Computed values

* reaction Rh(acac)* + O* → Rh* + CH3C(O)2CHC(CH3)O* on Rh(211), acac: acetylacetonate: rev-vdW-DF2 Rh-O bond length in the transition state (breaking bond) 3.25 Å, d$_{TS}$(C-O), forming bond 1.87 Å, transition-state imaginary-mode wavenumber with immobile slab atoms, sign dropped 199 1/cm, q$_{Bader}$(ads) at the TS -1.14 e, ZPE(TS) − ZPE(reactant state) -0.02 eV